Formula & Symmetry & Case & Method & Remark & Result \\
\hline
VCu$_2$KSe$_4$ & Ama2 & (100)-plane biaxial strain: -1% & PBE & - & longest Se bond length in the first coordination shell 2.424 Å; out-of-plane strain ε$_⊥$ for the (100) orientation 0.748 % \\
Ca3Zr3Sn2C2 & P-4m2 & +0.5% biaxial strain in the (100) plane & PBE & - & mean density of states in a window of roughly ±0.2 eV centred on E$_F$ 0.535 states/eV per atom; strain energy per atom 0.639 meV atom⁻¹; average in-plane stress (tensile positive) 0.913 GPa \\
ordered Sn$_{0.25}$Si$_{0.75}$O$_2$ & R3m & at 5 GPa & PET-OMat-S (machine-learned potential) & - & mean atomic volume 19.0 Å^3/atom \\
Sn$_3$TiSe$_8$ & P-3m1 & - & r2SCAN+rVV10 & doubtful: the gap is so narrow that the bands may be crossed or inverted & computed energy band gap 0.14 eV \\